DFT results

formula & case & method & remark & result \\
\hline
near-interfacial germanium vacancy in a SiO₂/Si₀.₇₅Ge₀.₂₅ heterostructure ((110) orientation, Si₀.₇₅Ge₀.₂₅ strained to match Si) & 6.5 Å deep in Si₀.₇₅Ge₀.₂₅ from interface 2, site coordinated by 1 Ge and 3 Si & DFT-HSE06 & one site in one model; this method missed its lab check & isotropic Si-29 hyperfine coupling of the atom with the most spin (charge state -1) -417.8 MHz \\
interstitial Si near the interface of HfO2/SiO2 on Si(001) & 2.6 Å into the amorphous SiO2 from interface 1, the upper (001) face of Si against SiO2, bonded to 2 O at charge +2, bonded to 1 O + 2 Si at charge -2 & DFT-HSE06 & one site in one model; this method missed its lab check & isotropic Si-29 hyperfine coupling of the atom with the most spin (charge state +1) -69.8 MHz \\
regular N atom (as a self-trapping site) near the interface of SiO2 on Si3N4 & at a depth of 3.1 Å in amorphous Si₃N₄ from interface 1, 3-fold coordinated by Si & DFT-HSE06 & one site in one model; this method missed its lab check & isotropic Si-29 hyperfine coupling of the atom with the most spin (charge state -1) -1051.3 MHz \\